First-principles data

1. VTaSiC₃ in P3m1, under uniaxial strain of +0.5% in the [11̄00] direction: LAK computed band gap 0.0 eV